O dangling bond backed by one Hf near the amorphous HfO₂/monolayer WS₂ interface, within non-crystalline HfO₂, 2.0 Å from interface no. 1 | HISS (remark: one site in one model; the same calculation in HSE06 missed its lab check) | energy separation from the monolayer WS₂ VBM up to the (+1/-1) transition level: 0.55 eV